Simulation summary

Calculations on Cu₂GeS₂Te (space group Imm2) (uniaxial strain ε = +2% along [010]) with PBEsol+D3(BJ) yield an energy relative to the unstrained cell of 2.183 meV/atom and a uniaxial stress, positive in tension of 1.782 GPa. Calculations on NaAg₄Cl₅ (space group I4/mmm) (uniaxial strain ε = +0.75% along [001]) with DFT-PBEsol yield an energy relative to the unstrained cell of 0.161 meV/atom and a uniaxial stress, positive in tension of 0.333 GPa. Calculations on GeAsSe (space group Pnna) (-3% equibiaxial strain in (001)) with r2SCAN+D3(BJ) yield an energy relative to the unstrained cell of 15.72 meV/atom and a mean in-plane stress, positive in tension of -3.422 GPa. With DFT-PBEsol, we obtain for Ga₂Se₂Te (space group I4₁md) (uniaxial strain ε = -1% along [001]) an energy relative to the unstrained cell of 0.326 meV/atom and a uniaxial stress, positive in tension of -0.371 GPa. Calculations on AlBAs₂ (space group R3m) (under uniaxial strain of -3% in the [11̄00] direction, other dimensions fixed) with CHGNet 0.3.0 (machine-learned potential) yield an energy relative to the unstrained cell of 5.776 meV/atom and a uniaxial stress, positive in tension of -3.273 GPa. With WC, we obtain for ordered MgSe₀.₅Te₀.₅ (space group R3̄m) (-0.8% equibiaxial strain in (0001)) an energy relative to the unstrained cell of 1.008 meV/atom and a mean in-plane stress, positive in tension of -0.879 GPa. With r2SCAN+D3(BJ)-ATM, we obtain for In₃AlNP₃ (space group Cm) (sheared by +5.4% between the [001] and [010] axes) an energy relative to the unstrained cell of 8.123 meV/atom and a shear stress of 2.289 GPa. Calculations on cotunnite HfO₂ (-1.2% equibiaxial strain in (001)) with PET-MAD-S 1.6 (machine-learned potential) yield an energy relative to the unstrained cell of 4.131 meV/atom and a mean in-plane stress, positive in tension of -5.649 GPa. Calculations on NbAs (space group I4₁md) (+1% equibiaxial strain in (110)) with DFT (LDA) yield an energy relative to the unstrained cell of 4.198 meV/atom and a mean in-plane stress, positive in tension of 3.936 GPa. Calculations on ordered MgS₀.₆Se₀.₂Te₀.₂ (space group Imm2) (sheared by +2.25% between the [100] and [010] axes) with PET-OMat-S+D3(BJ) (machine-learned potential) yield an energy relative to the unstrained cell of 0.425 meV/atom and a shear stress of 0.241 GPa. With SCAN+rVV10, we obtain for quartz (SiO₂) (space group P3₂21) (+2% equibiaxial strain in (0001)) an energy relative to the unstrained cell of 2.120 meV/atom and a mean in-plane stress, positive in tension of 1.740 GPa. With MACE-MPA-0 (machine-learned potential), we obtain for SrMg2Ti2O7 (space group Imm2) (-3% uniaxial strain along [100]) an energy relative to the unstrained cell of 5.550 meV/atom and a uniaxial stress, positive in tension of -4.708 GPa. With DFT (r2SCAN), we obtain for ordered Ga₀.₅In₀.₅As₀.₅Sb₀.₅ (space group P3m1) (+0.75% equibiaxial strain in (112̄0)) an energy relative to the unstrained cell of 0.998 meV/atom and a mean in-plane stress, positive in tension of 0.789 GPa. With DFT-PBEsol, we obtain for CsAcSeTe (space group R3m) (under uniaxial strain of -2.4% in the [0001] direction, other dimensions fixed) an energy relative to the unstrained cell of 3.382 meV/atom and a uniaxial stress, positive in tension of -1.126 GPa. With rSCAN, we obtain for alpha-GeTe (space group R3m) (sheared by +3.6% between the [112̄0] and [11̄00] axes) an energy relative to the unstrained cell of 4.031 meV/atom and a shear stress of 1.273 GPa. With DFT (LDA), we obtain for ordered Cd₀.₂Mg₀.₆Zn₀.₂S₀.₄Te₀.₆ (space group Cm) (-2.4% equibiaxial strain in (001)) an energy relative to the unstrained cell of 6.219 meV/atom and a mean in-plane stress, positive in tension of -1.511 GPa. With Tersoff (force field), we obtain for SiC (space group Imm2) (+1.6% biaxial strain in the (100) plane, other dimensions held) an energy relative to the unstrained cell of 10.70 meV/atom and a mean in-plane stress, positive in tension of 9.128 GPa. With hybrid DFT (HSE06), we obtain for Al₅N₂P₂Sb (space group R3m) (uniaxial strain ε = +1.5% along [112̄0]) an energy relative to the unstrained cell of 0.278 meV/atom and a uniaxial stress, positive in tension of 1.036 GPa. Calculations on LiCaCoH₆ (space group F4̄3m) (+2% equibiaxial strain in (110)) with DFT-PBEsol yield an energy relative to the unstrained cell of 1.956 meV/atom and a mean in-plane stress, positive in tension of 1.829 GPa. Calculations on B4N3As (space group P3m1) (+2.4% biaxial strain in the (0001) plane) with PET-MAD-S 1.6 (machine-learned potential) yield an energy relative to the unstrained cell of 11.74 meV/atom and a mean in-plane stress, positive in tension of 10.68 GPa. Calculations on In3Ga2As4Sb (space group R3m) (-1% biaxial strain in the (0001) plane) with r2SCAN+D3(BJ)-ATM yield an energy relative to the unstrained cell of 2.126 meV/atom and a mean in-plane stress, positive in tension of -1.273 GPa. With rVV10, we obtain for ordered YSc₀.₅In₀.₅N₂ (space group Cmmm) (uniaxial strain ε = -2% along [010]) an energy relative to the unstrained cell of 3.956 meV/atom and a uniaxial stress, positive in tension of -4.560 GPa. With PET-MAD-S 1.6 (machine-learned potential), we obtain for rock-salt SnTe (space group Fm3̄m) (under uniaxial strain of +3% in the [110] direction, other dimensions fixed) an energy relative to the unstrained cell of 5.589 meV/atom and a uniaxial stress, positive in tension of 1.800 GPa. With DFT (r2SCAN), we obtain for Rb2CsKAg4S4 (space group C2/m) (+2% biaxial strain in the (100) plane, other dimensions held) an energy relative to the unstrained cell of 7.558 meV/atom and a mean in-plane stress, positive in tension of 2.104 GPa. Calculations on ordered LiNbSe₁.₅S₀.₅ (space group P3m1) (uniaxial strain ε = -1.5% along [112̄0]) with PET-OMAD-S+D3(BJ) (machine-learned potential) yield an energy relative to the unstrained cell of 1.629 meV/atom and a uniaxial stress, positive in tension of -2.159 GPa. With DFT (r2SCAN), we obtain for ordered AlAs₀.₂Sb₀.₈ (space group R3m) (-1.6% equibiaxial strain in (0001)) an energy relative to the unstrained cell of 6.000 meV/atom and a mean in-plane stress, positive in tension of -2.180 GPa. With DFT (LDA), we obtain for RbCl2F (space group P4/mmm) (+0.5% uniaxial strain along [100]) an energy relative to the unstrained cell of -0.027 meV/atom and a uniaxial stress, positive in tension of 0.131 GPa. With vdW-DF3-opt1, we obtain for ordered Cd₀.₇₅Zn₀.₂₅O (space group P4̄3m) (+1% equibiaxial strain in (110)) an energy relative to the unstrained cell of 1.011 meV/atom and a mean in-plane stress, positive in tension of 1.236 GPa. Calculations on rutile GeO₂ (uniaxial strain ε = +2% along [001]) with SG4 yield an energy relative to the unstrained cell of 4.476 meV/atom and a uniaxial stress, positive in tension of 7.662 GPa. With DFT (r2SCAN), we obtain for CdIn₄P₄Se (space group R3m) (sheared by +1.2% between the [11̄00] and [112̄0] axes) an energy relative to the unstrained cell of 0.398 meV/atom and a shear stress of 0.404 GPa. Calculations on ordered Cd₀.₆Hg₀.₄S (space group R3m) (uniaxial strain ε = -1% along [0001]) with r2SCAN+D3(BJ) yield an energy relative to the unstrained cell of 0.492 meV/atom and a uniaxial stress, positive in tension of -0.618 GPa. With OFR2, we obtain for delafossite AgAlO₂ (space group R3̄m) (-1.6% equibiaxial strain in (0001)) an energy relative to the unstrained cell of 7.125 meV/atom and a mean in-plane stress, positive in tension of -6.475 GPa.